Computed values

rhombohedral SnSrF₆ (R3̄), indium substitutional on tin (In_Sn), 1-in-4 replacement by r2SCAN => net spin moment of the cell 1 μB, largest spin moment on one atom 0.156 μB